DFT results

With PET-OMat-S (machine-learned potential), we obtain for the chromium iron germanide Cr3Fe3Ge2 (space group R32, rhombohedral) a K_0 of 168 GPa.
Calculations on K2TeBr4I2 (space group C2/m, monoclinic) (biaxially strained by -1% in the (010) plane) with DFT (r2SCAN) yield a mean atomic volume of 37 Å^3/atom.
Calculations on CrB-type VB (space group Cmcm, orthorhombic) (uniaxially strained by -3% along [010]) with r2SCAN+rVV10 yield a density of electronic states g(E) within roughly 0.2 eV on either side of the Fermi level of 0.275 states/eV per atom and a Fermi velocity averaged over the Fermi surface of 3.947 10⁵ m/s.
Calculations on C28H14O6 (space group P21/c, monoclinic) (pressurized to 8 GPa) with rVV10 (remark: doubtful: the cell isn't fully relaxed) yield a computed smallest direct gap of 0.286 eV.
Calculations on the Hf-Nb-Al compound Hf2NbAl (space group Cmcm, orthorhombic) with hybrid DFT (HSE06) yield a formation energy from the elements of -0.2 eV atom⁻¹.
With DFT-PBEsol, we obtain for the silver copper chloride AgCuCl6 (space group R-3, rhombohedral) (pressurized to 1.5 GPa) a density of electronic states g(E) within roughly 0.2 eV on either side of the Fermi level of 0.874 states/eV per atom.
With r2SCAN-L, we obtain for the Sc-Ag-Zn compound Sc5Ag4Zn (space group P4/mmm, tetragonal) a formation energy from the elements of -0.2 eV atom⁻¹.
With r2SCAN+D3(BJ), we obtain for C26H8Cl2F14N2O4 (space group P-1, triclinic) (remark: doubtful: two programs disagree under rVV10) a m_e* of 3.88 m0.
With PBEsol+DMFT, we obtain for the Ru-Pt compound RuPt8 (space group I4/mmm, tetragonal) a largest screened d-shell local moment in the paramagnetic phase of 0.663 μB, a largest instantaneous d-electron local moment of 1.702 μB and a QP mass enhancement of 1.132.
With DFT-PBEsol, we obtain for the lead cadmium selenide Pb3CdSe4 (space group P4/mmm, tetragonal) (biaxially strained by +1% in the (100) plane) a mean atomic volume of 27 Å^3/atom.
Calculations on Rb3O4F (space group I4/mmm, tetragonal) with SevenNet-0 (machine-learned potential) yield a K_0 of 19 GPa.
With PBEsol+SOC, we obtain for the Gd-Mn-Ti-Sn compound GdMnTiSn2 (space group I-4m2, tetragonal) (remark: not the ground state; doubtful) a computed VBM–CBM gap of 0.0 eV.
Calculations on the Ti-Au compound Ti3Au (space group Pm-3m, cubic) (with the lattice vectors of Ti3Cu) with r2SCAN+rVV10 yield a computed VBM–CBM gap of 0.0 eV. Experimentally, unstrained Ti3Au (A15, Pm-3n) has a band gap of 0 eV (a metal, no gap).
Calculations on ZrTi2Pt2NiGe3 (space group P1, triclinic) (P1 site ordering, fraction of unlike pairs = 56%) with DFT (r2SCAN) yield a mean atomic volume of 17 Å^3/atom.
With DFT (r2SCAN), we obtain for the Co-Ni-Cu compound Co3Ni3Cu (space group Cm, monoclinic) a computed VBM–CBM gap of 0.0 eV.
With rVV10, we obtain for CF3I (space group Cmce, orthorhombic) (pressurized to 1 GPa) a hole effective mass (harmonic mean over directions) of 1.401 m0.